DFT results

LaNiSn2 (Cmcm), +0.8% biaxial strain in the (001) plane by PBEsol+DMFT => largest paramagnetic-state d-shell local moment at long times 0.062 μB, instantaneous d-shell moment (maximum over sites) 0.955 μB, QP mass enhancement 1.132
ordered In0.5Ga0.5S0.5Te0.5 (Ima2) by r²SCAN => hole conductivity effective mass (directional harmonic mean) 0.265 m₀